With r2SCAN+rVV10, we obtain for pseudomorphic Pd/Zn(0001) (remark: this method missed its lab check on wetting) a binding energy per atom of the first monolayer against free atoms (positive if bound) of 4.29 eV and an energy per atom to bury the first monolayer under the substrate's top layer of -0.49 eV. Calculations on pseudomorphic Nb on Ir(100) with rev-vdW-DF2 (remark: the same calculation in r2SCAN+rVV10 missed its lab check on wetting; the program warned about an electronic state) yield a binding energy per atom of the first monolayer against free atoms (positive if bound) of 7.88 eV. Calculations on pseudomorphic Co/Ti(0001) with r2SCAN+rVV10 (remark: this method missed its lab check on wetting; the slab's magnetism may be an artefact) yield a binding energy per atom of the first monolayer against free atoms (positive if bound) of 4.75 eV and an energy per atom to bury the first monolayer under the substrate's top layer of 0.01 eV. Calculations on pseudomorphic Pb/W(100) with GGA-PBEsol (remark: the same calculation in r2SCAN+rVV10 missed its lab check on wetting; the program warned about an electronic state) yield a binding energy per atom of the first monolayer against free atoms (positive if bound) of 4.69 eV. With r2SCAN+rVV10, we obtain for pseudomorphic Co/Au(100) (remark: this method missed its lab check on wetting) a binding energy per atom of the first monolayer against free atoms (positive if bound) of 3.96 eV and an energy per atom to bury the first monolayer under the substrate's top layer of -0.68 eV. Calculations on pseudomorphic Pd/Au(111) with r2SCAN+rVV10 (remark: this method missed its lab check on wetting) yield a binding energy per atom of the first monolayer against free atoms (positive if bound) of 4.19 eV and an energy per atom to bury the first monolayer under the substrate's top layer of -0.41 eV. Calculations on pseudomorphic Ni on bare θ-TaN(0001), ending in Ta with rev-vdW-DF2 (remark: the same calculation in r2SCAN+rVV10 missed its lab check on wetting; the program warned about an electronic state) yield a binding energy per atom of the first monolayer against free atoms (positive if bound) of 5.42 eV. With GGA-PBEsol, we obtain for pseudomorphic V/Rh(110) (remark: the same calculation in r2SCAN+rVV10 missed its lab check on wetting; the program warned about an electronic state) a binding energy per atom of the first monolayer against free atoms (positive if bound) of 6.68 eV. With RPBE, we obtain for pseudomorphic Pd/Mo(110) (remark: the same calculation in r2SCAN+rVV10 missed its lab check on wetting) a binding energy per atom of the first monolayer against free atoms (positive if bound) of 3.89 eV and an energy per atom to bury the first monolayer under the substrate's top layer of 1.08 eV. Calculations on pseudomorphic V/Au(111) with GGA-PBEsol (remark: the same calculation in r2SCAN+rVV10 missed its lab check on wetting; the program warned about an electronic state) yield a binding energy per atom of the first monolayer against free atoms (positive if bound) of 4.72 eV. Calculations on a pseudomorphic V overlayer on fcc Co(111) with rev-vdW-DF2 (remark: the same calculation in r2SCAN+rVV10 missed its lab check on wetting; the program warned about an electronic state) yield a binding energy per atom of the first monolayer against free atoms (positive if bound) of 5.19 eV. With GGA-PBEsol, we obtain for pseudomorphic Nb on Zr(0001) (remark: the same calculation in r2SCAN+rVV10 missed its lab check on wetting; the program warned about an electronic state) a binding energy per atom of the first monolayer against free atoms (positive if bound) of 6.89 eV. With rev-vdW-DF2, we obtain for pseudomorphic Pt/V(100) (remark: the same calculation in r2SCAN+rVV10 missed its lab check on wetting; the program warned about an electronic state) a binding energy per atom of the first monolayer against free atoms (positive if bound) of 7.37 eV. Calculations on pseudomorphic Pd/Rh(110) with r2SCAN+rVV10 (remark: this method missed its lab check on wetting; the slab's magnetism may be an artefact) yield a binding energy per atom of the first monolayer against free atoms (positive if bound) of 4.77 eV and an energy per atom to bury the first monolayer under the substrate's top layer of 0.56 eV. Calculations on a pseudomorphic Pt overlayer on TiN(111) with a complete O layer occupying the next N lattice sites with GGA-PBEsol (remark: the same calculation in r2SCAN+rVV10 missed its lab check on wetting; the program warned about an electronic state; an idealized termination) yield a binding energy per atom of the first monolayer against free atoms (positive if bound) of 4.36 eV. With rev-vdW-DF2, we obtain for pseudomorphic Pt/θ-TaN(0001) with a clean, Ta-terminated substrate (remark: the same calculation in r2SCAN+rVV10 missed its lab check on wetting; the program warned about an electronic state) a binding energy per atom of the first monolayer against free atoms (positive if bound) of 7.37 eV. With rev-vdW-DF2, we obtain for pseudomorphic V/Nb(100) (remark: the same calculation in r2SCAN+rVV10 missed its lab check on wetting; the program warned about an electronic state) a binding energy per atom of the first monolayer against free atoms (positive if bound) of 5.40 eV. Calculations on pseudomorphic vanadium on a bare ZrN (100) surface with rev-vdW-DF2 (remark: the same calculation in r2SCAN+rVV10 missed its lab check on wetting; the program warned about an electronic state) yield a binding energy per atom of the first monolayer against free atoms (positive if bound) of 4.26 eV. With r2SCAN+rVV10, we obtain for pseudomorphic Pd/Re(0001) (remark: this method missed its lab check on wetting) a binding energy per atom of the first monolayer against free atoms (positive if bound) of 5.01 eV and an energy per atom to bury the first monolayer under the substrate's top layer of 1.11 eV. With rev-vdW-DF2, we obtain for pseudomorphic platinum on a bare TiC (100) surface (remark: the same calculation in r2SCAN+rVV10 missed its lab check on wetting; the program warned about an electronic state) a binding energy per atom of the first monolayer against free atoms (positive if bound) of 5.66 eV. With rev-vdW-DF2, we obtain for pseudomorphic Ni on V(100) (remark: the same calculation in r2SCAN+rVV10 missed its lab check on wetting; the program warned about an electronic state) a binding energy per atom of the first monolayer against free atoms (positive if bound) of 5.41 eV. Calculations on pseudomorphic Pd/Ir(111) with r2SCAN+rVV10 (remark: this method missed its lab check on wetting) yield a binding energy per atom of the first monolayer against free atoms (positive if bound) of 4.76 eV and an energy per atom to bury the first monolayer under the substrate's top layer of 0.58 eV. Calculations on pseudomorphic Pd on bare TiN(111), ending in Ti with RPBE (remark: the same calculation in r2SCAN+rVV10 missed its lab check on wetting; the slab's magnetism may be an artefact) yield a binding energy per atom of the first monolayer against free atoms (positive if bound) of 4.31 eV. With rev-vdW-DF2, we obtain for pseudomorphic Pt on W(110) (remark: the same calculation in r2SCAN+rVV10 missed its lab check on wetting; the program warned about an electronic state) a binding energy per atom of the first monolayer against free atoms (positive if bound) of 6.93 eV. Calculations on pseudomorphic Pt/Ag(110) with GGA-PBEsol (remark: the same calculation in r2SCAN+rVV10 missed its lab check on wetting; the program warned about an electronic state) yield a binding energy per atom of the first monolayer against free atoms (positive if bound) of 5.63 eV. Calculations on pseudomorphic Mo/Al(100) with r2SCAN+rVV10 in VASP (remark: this method missed its lab check on wetting) yield a binding energy per atom of the first monolayer against free atoms (positive if bound) of 4.86 eV and an energy per atom to bury the first monolayer under the substrate's top layer of -0.98 eV.